Calculated properties

| Compound | System | Functional | Remark | Result |
|---|---|---|---|---|
| copper substituted for aluminum at the coincidence-site-lattice (CSL) interface of Al3Sc(111) and Ru(0001) | solute on the most open Al site, 0.87 nm² per solute atom, 3:13 surface-cell match, 16.1° rotation, Ru strain 2.7% and 2.7% | r2SCAN meta-GGA | not checked against measurements; an idealized interface, with no sites tried inside the Ru | energy of the segregated solute minus that of the solute on a substitutional site in bulk Al3Sc 0.19 eV |
| Cu substituting for Sc at the coincidence interface of Al3Sc(111) with Si-terminated 3C-SiC(111) | one solute atom per 1.16 nm², matched at 4:13 surface cells, rotated by 13.9°, SiC strained by 4.1% and 4.1% | DFT (PBEsol) | not checked against measurements; an idealized interface, with no sites tried inside the SiC | min E_seg vs. substitutional solute in bulk Al3Sc (E_seg < 0: segregation favored) -1.44 eV |
| Ag on the Al sublattice at the Σ5 (310)[001] symmetric tilt GB of Cu3Au-type Al3Sc | solute on the Al site 1.2 Å away from the interface plane, boundary area of 1.06 nm² per solute atom | r2SCAN meta-GGA | not checked against measurements | energy of the segregated solute minus that of the solute on a substitutional site in bulk Al3Sc -0.26 eV |
| Ru on the Sc site at the coincidence interface between Al3Sc(111) and N-terminated TiN(111) | Γ = 1/0.87 atoms/nm², 1:4 interface supercell, twisted by 0°, TiN lattice strained -3.4% and -3.4% | RPBE | not checked against measurements; an idealized interface, with no sites tried inside the TiN | min E_seg vs. substitutional solute in bulk Al3Sc (E_seg < 0: segregation favored) -0.36 eV |